First-principles data

amorphous InGaZnO4, O atom (bonded to 1 In, 2 Ga and 1 Zn; to 2 Ga and 1 Zn without the defect; 2.32 Å from the defect) at interstitial H (charge -1; as a hydroxyl; nearest metals Zn at 2.3 Å, Zn at 2.5 Å, Ga at 2.6 Å, Zn at 2.6 Å and Ga at 2.7 Å) by r²SCAN (remark: not checked against measurements; a learned potential made the glass; metals trap two of the electrons, and in HSE06 such forms are almost never as stable as charge +1; without the cell's charged background, about 0.2 eV higher per unit of positive charge; with the core hole its sign may differ) -> initial-state contribution to the O 1s binding energy shift from the average over O atoms in the defect-free film 0.26 eV, O 1s binding energy shift without final-state effects, relative to the same atom in the absence of the defect 0.06 eV